Computed values

When MnZnGe2O6 (space group No. 15) is calculated with r2SCAN+U, the magnitude of the Mn quadrupole coupling constant is 24.9 MHz, the Mn NQR frequency ν_NQR (highest line) is 7.15 MHz, the electric field gradient Vzz at Ge is -5.74 ×10²¹ V/m², the (Vxx − Vyy)/Vzz at the Ge site is 0.15, the magnitude of the Ge quadrupole coupling constant is 27.2 MHz and the Ge NQR frequency ν_NQR (highest line) is 4.53 MHz.